Compound & Space group & Method & Result \\
\hline
Ni4Ag5Sn3 & P3m1 & vdW-DF2 & volume 18.8 Å³ per atom \\
SbGa3N2AsP & Cm & PBE & mean distance from the Sb site to its 2 nearest neighbours 2.221 Å \\